compound	symmetry	system	theory	remark	surface energy [J/m²]
RuWO4	Cmmm	(100) face, d_slab = 10.2 Å	PET-OMAD-S (machine-learned potential)	-	1.64
Ti2CN	R-3m	(11-20) face, d_slab = 9.1 Å	PBE	-	3.15
TiZrSiGe	P21/m	(010) face, d_slab = 7.4 Å	revPBE	doubtful: it includes the strain energy of another functional's geometry	1.48
α′-Ga2S3	Cc	(010) face, d_slab = 13.1 Å	PET-OMat-S (machine-learned potential)	-	0.40
Al6As4SbP	Cm	(010) face, d_slab = 6.1 Å	LDA	doubtful: it includes the strain energy of another functional's geometry	0.97
D019 Co3Mo	-	(10-10) face, d_slab = 8.8 Å	EAM (force field)	-	1.86
Li2ClF	P4/mmm	(110) surface, 9.5 Å film	SevenNet-l3i5 (machine-learned potential)	doubtful: the cells may differ in a second way, such as a distortion that only some of them made, so their differences needn't come from the stated change	-0.19
tetrataenite (FeNi)	-	(110) face, d_slab = 8.7 Å	SevenNet-l3i5 (machine-learned potential)	-	2.10